the reaction Ru(chd)(CO)* → Ru(chd)* + CO* on Ru(10-11) (chd: 1,3-cyclohexadiene) was studied in rev-vdW-DF2 (remark: the barrier may be far too high, as the path may not begin at the reactant's lowest pose), where its Ru-C distance in the transition state (breaking bond) equals 2.85 Å, its magnitude of the transition state's imaginary frequency (rigid slab) equals 16 cm-1, its net Bader charge on the adsorbate in the transition state equals -0.21 e and its zero-point correction to the forward barrier equals 0.09 eV.
Within rev-vdW-DF2, the reaction Ru(CO)4* → Ru(CO)3* + CO* on Al-terminated RuAl(100) precovered with 3.7 C2H5 per nm² (in-plane cell area 1.07 nm²) (remark: the layer rearranges into a higher form than its reference, and a lower one may exist) is found to have a Ru-C distance in the transition state (breaking bond) of 2.76 Å, a magnitude of the transition state's imaginary frequency (rigid slab) of 55 cm-1, a net Bader charge on the adsorbate in the transition state of -2.47 e and a zero-point correction to the forward barrier of -0.02 eV.